## Ti diffusion along the Σ9 (221)[1-10] symmetric tilt grain boundary in fcc Ir
GGA-PBEsol results
remark: the same calculation in r2SCAN missed its lab check
segregation energy relative to the most stable site in bulk Ir (negative = favourable): -0.21 eV